Computed values

With PBEsol, we obtain for an isolated Co adatom on a pseudomorphic Ir monolayer on Cu(111) (remark: the same calculation in r2SCAN+rVV10 missed its lab check on metal adatoms; probably depends on the cell's size; the added element's arrangement is assumed) an adsorption energy from the free atom (negative if bound) of -4.603 eV.